Simulation summary

formula & case & method & remark & Si-H distance in the transition state (breaking bond) [Å] & magnitude of the transition state's imaginary frequency (rigid slab) [cm-1] & net Bader charge on the adsorbate in the transition state [e] & zero-point correction to the forward barrier [eV] \\
\hline
the reaction SiH2Cl2* → SiHCl2* + H* on Si-terminated tetragonal WSi2(112) precovered with 14.5 O per nm² & 1.24 nm² cell & rev-vdW-DF2 & the layer has a lower arrangement that the search missed; the barrier may be too high, as the path starts above the reactants' lowest state; the surface itself rearranges; the layer rearranges into a higher form than its reference, and a lower one may exist; may include a further rebuilding of the surface & 1.75 & 296 & -0.25 & -0.10 \\
surface reaction SiH2Cl2* → SiHCl2* + H* on silicon-terminated Mo3Si(110) precovered with 3.0 CO/nm² & surface cell area 1.35 nm² & rev-vdW-DF2 & - & 2.23 & 476 & -0.57 & -0.07 \\